Computed values

According to r²SCAN, P on O's site in MgO (space group Fm-3m) (net spin 0 μB at charge +5 and 1 μB at charge +4) (remark: it has rearranged away from the named sites; one charge is never the lowest (negative U); an unsure charge correction; this method missed its lab check) has a transition level above valence band (+5/+4) of 1.10 eV and a transition level below conduction band (+5/+4) of 4.60 eV.
According to ωB97X-D3(BJ), gaseous HfCp2(OMe)2⁻ (doublet, anion of: bis(cyclopentadienyl)dimethoxohafnium) (remark: more diffuse functions might bind the anion more; the ion is at best metastable) has a lowest Hirshfeld spin population on one cyclopentadienyl ligand of 0.22, a highest Hirshfeld spin population on one cyclopentadienyl ligand of 0.23 and a Hirshfeld spin population on each methoxo ligand of 0.05.
According to ωB97M-V/SMD//B3LYP-D4 with 12 explicit outer waters, aqueous [CrF4(H2O)2]⁻ (octahedral, quartet) has a total intrinsic atomic orbital charge on the outer waters of -0.10 e.
At the LAK on r2SCAN geometries level, an O atom (bonded to 2 In and 1 Zn; 2.82 Å from the defect) at an O vacancy holding two H (charge 0; as two H on metals; the missing O was bonded to 3 In; nearest metals In at 2.0 Å, In at 2.4 Å, In at 2.5 Å, In at 2.6 Å and In at 3.1 Å) in amorphous phase of In-Ga-Zn-O with 5:1:6 cation stoichiometry (remark: such values missed their lab check; a learned potential made the glass; includes a lasting rearrangement of the glass) shows a quadrupole coupling C_Q of ¹⁷O of 4.75 MHz.
According to r2SCAN-D4//ωB97X-D3(BJ), the gas-phase dissociative ionization e⁻ + HfEt(NMe2)2 → Hf(NMe2)2 + C2H5⁺ + 2 e⁻ (remark: not checked against measurements) has a thermochemical threshold energy at 0 K of 11.20 eV.
At the optB86b-vdW on r2SCAN geometries level, gold on the aluminum site in copper dialuminide (space group I4/mcm, tetragonal) (remark: not checked against measurements) shows a solution energy (against bulk Au and bulk Al) of 0.10 eV.
At the RPBE//r2SCAN+rVV10 level, the etch step F2(g) → F (on a further Si) + F (on a further Si), with the surface's Si-Si parted (the first reaction of F2 near the C-Si dimer bond of (*Si)2(*SiH)CH; C in place of the reacting Si atom) on Si(100)-(2×1), with one H on each dimer atom (1.18 nm² cell) (remark: not checked against measurements) shows a reaction energy (from the separated reactants to the product) of -6.92 eV.
At the one-shot HSE06 on r2SCAN+rVV10 orbitals and geometries level, a freestanding (101)-oriented Hf0.5Zr0.5O2 thin film 12 cation layers thick, cut from the ferroelectric orthorhombic Pca2_1 phase (clean slab, c as the polar axis, Hf layers alternating with Zr layers) (remark: not checked against measurements; includes the effect of the field from its faces' net charge; it may have no barrier to the lower form; only metastable) shows an excess energy per surface area (mean of both faces, relative to the crystal) of 1.901 J/m² and an energy relative to the bulk monoclinic (P21/c) phase of 430.0 meV per cation.